Simulation summary

formula; space group; functional; work function [eV]
(101)-oriented PtAc2N3 surface; Immm; r²SCAN+rVV10; 1.8
(21-30)-oriented Zn3AsTe2 surface; P6_3mc; r²SCAN+rVV10; 4.8
(20-21)-oriented Ir3Re surface; P6_3/mmc; r²SCAN; 5.4
(211)-oriented VOs2Ge surface; Fm-3m; r²SCAN+rVV10; 4.7